Computed values

When Ag2AuZn4 [Cmmm] is calculated with r²SCAN, the C44 is 26.8 GPa, the C55 is 39.0 GPa and the C66 is 60.3 GPa.